{"compound": "zinc gallium oxide spinel", "method": "DD-r2SCANH with spin-orbit coupling", "theoretical electronic band gap [eV]": 5.64}